r2SCAN gives L10 AuCu (-0.5% isotropic strain within the (001) plane) (remark: doubtful) an average v_F of 10.09 10⁵ m/s and an elastic strain energy of 0.311 meV atom⁻¹.